Calculated properties

formula, symmetry, case, theory, result
Li4MoO5, P-1, -, "r²SCAN+U, harmonic", "minimum Γ-point optical phonon frequency using r2SCAN with a Hubbard U correction (imaginary modes negative) 78 cm⁻¹; highest Γ-point phonon frequency without LO-TO splitting (r2SCAN+U) 822 cm⁻¹; lowest phonon frequency at cell-doubling wave vectors (r2SCAN+U, negative if imaginary) 50 cm⁻¹; wavenumber of the largest imaginary mode at the r²SCAN+U level (written as negative, 0 if absent) 0 cm⁻¹; phonon ω_max (r2SCAN+U) 860 cm⁻¹; average phonon frequency (r2SCAN+U) 390 cm⁻¹"
Fe₃Ge₂O₈, C2/m, -, "harmonic phonons (r²SCAN+U, with PBEsol+U's Born charges)", "minimum Γ-point optical phonon frequency using r2SCAN with a Hubbard U correction (imaginary modes negative) 56 cm⁻¹; highest Γ-point phonon frequency without LO-TO splitting (r2SCAN+U) 876 cm⁻¹; lowest phonon frequency at cell-doubling wave vectors (r2SCAN+U, negative if imaginary) 21 cm⁻¹; wavenumber of the largest imaginary mode at the r²SCAN+U level (written as negative, 0 if absent) 0 cm⁻¹; phonon ω_max (r2SCAN+U) 879 cm⁻¹; average phonon frequency (r2SCAN+U) 383 cm⁻¹"
Li3Ti2O5, C2/m, -, "harmonic phonons (r²SCAN+U, with PBEsol+U's Born charges)", "minimum Γ-point optical phonon frequency using r2SCAN with a Hubbard U correction (imaginary modes negative) 91 cm⁻¹; highest Γ-point phonon frequency without LO-TO splitting (r2SCAN+U) 667 cm⁻¹; lowest phonon frequency at cell-doubling wave vectors (r2SCAN+U, negative if imaginary) 53 cm⁻¹; wavenumber of the largest imaginary mode at the r²SCAN+U level (written as negative, 0 if absent) 0 cm⁻¹; phonon ω_max (r2SCAN+U) 837 cm⁻¹; average phonon frequency (r2SCAN+U) 387 cm⁻¹"
Bi₄Ti₃O₁₂ (BIT), I-43d, -, "r²SCAN+U, harmonic", "minimum Γ-point optical phonon frequency using r2SCAN with a Hubbard U correction (imaginary modes negative) 52 cm⁻¹; highest Γ-point phonon frequency without LO-TO splitting (r2SCAN+U) 825 cm⁻¹; lowest phonon frequency at cell-doubling wave vectors (r2SCAN+U, negative if imaginary) 41 cm⁻¹; wavenumber of the largest imaginary mode at the r²SCAN+U level (written as negative, 0 if absent) 0 cm⁻¹; phonon ω_max (r2SCAN+U) 831 cm⁻¹; average phonon frequency (r2SCAN+U) 326 cm⁻¹"
ErCu₃FeTi₃O₁₂, R-3, element: Er, "harmonic phonons (r²SCAN+U, with PBEsol+U's Born charges)", "minimum Γ-point optical phonon frequency using r2SCAN with a Hubbard U correction (imaginary modes negative) 26 cm⁻¹; highest Γ-point phonon frequency without LO-TO splitting (r2SCAN+U) 741 cm⁻¹; lowest phonon frequency at cell-doubling wave vectors (r2SCAN+U, negative if imaginary) 35 cm⁻¹; wavenumber of the largest imaginary mode at the r²SCAN+U level (written as negative, 0 if absent) 0 cm⁻¹; phonon ω_max (r2SCAN+U) 763 cm⁻¹; average phonon frequency (r2SCAN+U) 357 cm⁻¹"
Mg14CdMnO16, P4/mmm, -, "harmonic phonons (r²SCAN+U, with PBEsol+U's Born charges)", minimum Γ-point optical phonon frequency using r2SCAN with a Hubbard U correction (imaginary modes negative) 124 cm⁻¹; average phonon frequency (r2SCAN+U) 372 cm⁻¹; zero-point energy (r2SCAN+U) 69.1 meV per atom; phonon ω_max (r2SCAN+U) 709 cm⁻¹
KCoMn₂O₆, P-31m, -, "harmonic phonons (r²SCAN+U, with PBEsol+U's Born charges)", "minimum Γ-point optical phonon frequency using r2SCAN with a Hubbard U correction (imaginary modes negative) 73 cm⁻¹; highest Γ-point phonon frequency without LO-TO splitting (r2SCAN+U) 651 cm⁻¹; lowest phonon frequency at cell-doubling wave vectors (r2SCAN+U, negative if imaginary) 27 cm⁻¹; wavenumber of the largest imaginary mode at the r²SCAN+U level (written as negative, 0 if absent) 0 cm⁻¹; phonon ω_max (r2SCAN+U) 682 cm⁻¹; average phonon frequency (r2SCAN+U) 417 cm⁻¹"
Li₅CuO₃, Imm2, -, "r²SCAN+U, harmonic", "minimum Γ-point optical phonon frequency using r2SCAN with a Hubbard U correction (imaginary modes negative) 99 cm⁻¹; highest Γ-point phonon frequency without LO-TO splitting (r2SCAN+U) 632 cm⁻¹; lowest phonon frequency at cell-doubling wave vectors (r2SCAN+U, negative if imaginary) 57 cm⁻¹; wavenumber of the largest imaginary mode at the r²SCAN+U level (written as negative, 0 if absent) 0 cm⁻¹; phonon ω_max (r2SCAN+U) 695 cm⁻¹; average phonon frequency (r2SCAN+U) 382 cm⁻¹"